Simulation summary

* ZrSnTe4, sheet: PBE+rVV10L WF 5.27 eV
* WS2, sheet: DFT (PBEsol) WF 5.61 eV